Simulation summary

Compound  Symmetry  System  Method  Result
rhombohedral Bi3CeRb3S8  #166  -  r²SCAN+rVV10  nearest neighbours (Ce–S) 2.74 Å; nearest neighbours (Bi–S) 2.83 Å; nearest neighbours (Rb–S) 3.30 Å
monoclinic PtRh2CoLa8  #10  -  r2SCAN  mean Bader basin volume (La) 30.4 Å³; mean Bader basin volume (Co) 29.5 Å³; mean Bader basin volume (Rh) 36.4 Å³; mean Bader basin volume (Pt) 40.6 Å³
triclinic C16H4N2S2F6  #2  -  r²SCAN+rVV10  field gradient Vzz (N) -8.05 ×10²¹ V/m²; field gradient's asymmetry (N) 0.12; quadrupole coupling size (N) 3.98 MHz; highest NQR line (N) 3.10 MHz; field gradient Vzz (S) 16.4 ×10²¹ V/m²; field gradient's asymmetry (S) 0.72
orthorhombic Sn2La5Te2  #64  119Sn Mössbauer spectrum  r²SCAN+rVV10  isomer shift against CaSnO3 or SnO2 (Sn) 1.87 mm/s; quadrupole splitting (Sn) -1.09 mm/s; field gradient Vzz (Sn) 13.1 ×10²¹ V/m²; field gradient's asymmetry (Sn) 0.22
CaAg3Pd4O12  Im-3  -  r2SCAN  net moment 0.00 μB per atom
monoclinic MoUNa2O6  #14  -  r²SCAN+U  Curie temperature 55 K; mean field temperature 72 K; Curie Weiss temperature 72 K; magnon bandwidth 32 meV; spin wave stiffness 129 meV Å²; exchange stiffness 0.82 pJ/m
CsCl-type CdDy  -  -  r2SCAN  permittivity at 633 nm (ε1) 0.32; permittivity at 633 nm (ε2) 17
monoclinic VMgF5  #14  -  HSE06  calculated least direct gap 3.67 eV